DFT results

formula	space group	system	experiment	method	remark	ΔEf [eV per atom]
Bi₂CuAg	No. 71	-	-	SCAN	doubtful: it includes the strain energy of another functional's geometry	0.23
Ga4PAsSb2	I-4	-	-	PBEsol+D3(BJ)	doubtful: it includes the strain energy of another functional's geometry	-0.17
Ni₃Pd₃FeMn	No. 115	-	-	SevenNet-l3i5 (machine-learned potential)	-	-0.10
ScMg₂PO₂	No. 139	-	-	PBEsol	-	-2.22
InSc₃YN₅	No. 160	-	-	PET-MAD-S 1.6 (machine-learned potential)	-	-1.70
AlCo₂W	No. 225	ferromagnetically ordered	-	PBE	-	-0.18
TaSi₃C₄	No. 6	-	-	PBEsol	-	0.62
sodium disulfide	No. 221	-	NaS (P-62m): formation enthalpy = -201.3 kJ/mol (298 K)	PBEsol	-	-0.50
3C-silicon carbide	No. 216	-	formation enthalpy = -65.3 kJ/mol (β, cubic, 298 K)	PBE	doubtful: it includes the strain energy of another functional's geometry	-0.27
Zr₂CaPbO₆	No. 65	-	-	r²SCAN+rVV10	-	-3.15
V₈DyAs₅	No. 59	-	-	PBE	-	-0.46
In₂AgNi	No. 10	-	-	PBEsol	-	-0.09
NbTi₃HfN₅	No. 107	-	-	LAK	-	-1.67
Mo₂W	No. 164	-	-	PBEsol	-	0.00
Pb2TiTaO6	P4/mmm	-	-	PBE	-	-2.22
Al₂PtIr	No. 123	-	-	vdW-DF	doubtful: it includes the strain energy of another functional's geometry	-0.91
Hg4CdSeTe4	I-4	-	-	r2SCAN	-	-0.27
gallium(II) sulfide	-	2D slab	-	PBE+D3(BJ)	-	-0.66
Sr2ZrTiO6	Amm2	-	-	PBE	doubtful: it includes the strain energy of another functional's geometry	-3.19
Ni₂PtCo	No. 12	-	-	PBEsol	doubtful: it includes the strain energy of another functional's geometry	0.00
Ir₃CoZr₄Sb₄	No. 215	-	-	MACE-MPA-0 (machine-learned potential)	-	-0.86
Ti2IrPdSi4	Pm	-	-	LAK	doubtful: it includes the strain energy of another functional's geometry	-0.41
Ga3AlPBi3	Cm	-	-	r2SCAN	doubtful: it includes the strain energy of another functional's geometry	-0.08
In₂YLuO₆	No. 44	-	-	r²SCAN+D3(BJ)	-	-2.77